Simulation summary

We ran HSE on a neutral Zn$_{\mathrm{Zr}}$ center (next to 3 Sc, 12 Zn and 1 Zr) in trigonal intermetallic ScZr$_{3}$Zn$_{8}$ (P3m1, no. 156) (36-atom cell, chemical potentials of the pure elements) (remark: doubtful: it includes the strain energy of another functional's geometry) and found that its defect formation energy is -0.21 eV.

We ran GGA-PBEsol on a neutral Mn$_{\mathrm{Pd}}$ center (10-fold site) in tetragonal intermetallic MnPd$_{5}$Bi (P4/mmm, no. 123) (supercell size: 28 atoms) and found that its mean outward shift of the defect site's first shell of neighbours is -0.010 Å and its largest shift of a host atom is 0.103 Å.